Calculated properties

Q: What does LAK + Boltzmann transport with a constant relaxation time give for Rh4La3Ge4 (space group Immm) (structure optimized with r2SCAN, axes chosen so that c > b > a) (remark: the same calculation in r2SCAN missed its lab check on Hall coefficients for a constant mean free path; so anisotropic that a polycrystal's value can lie far from the mean)?
A: The ordinary RH (B ∥ a, B → 0, 295 K) is 12.1 ×10⁻¹⁰ m³/C, the ordinary low-field Hall coefficient RH for B ∥ b at 295 K (negative for electrons) is 0.415 ×10⁻¹⁰ m³/C, the low-field ordinary Hall coefficient RH at 295 K for B ∥ c is -3.67 ×10⁻¹⁰ m³/C and the direction-averaged ordinary low-field Hall coefficient RH at 295 K (negative for electrons) is 2.93 ×10⁻¹⁰ m³/C.